DFT results

r2SCAN gives the 105 O atoms in amorphous In-Ga-Zn oxide (In:Ga:Zn = 10:1:1) (defect-free, quenched sample 7) (remark: not checked against measurements; a learned potential made the glass) a standard deviation of the initial-state O 1s core-level shift across atoms of 0.36 eV, a most negative initial-state O 1s XPS chemical shift from the mean binding energy of -0.91 eV and a most positive initial-state O 1s chemical shift from the average binding energy of these oxygen atoms of 0.99 eV.